At the r2SCAN level, SbB<sub>3</sub>O<sub>6</sub> [C2] shows an atomic volume of 11.0 Å^3/atom.
At the r2SCAN level, NaSCN [Pnma] shows an enthalpy of formation of -0.45 eV atom⁻¹. Experiment gives it a formation enthalpy of -41.73 kcal/mol (thiocyanate, 298 K).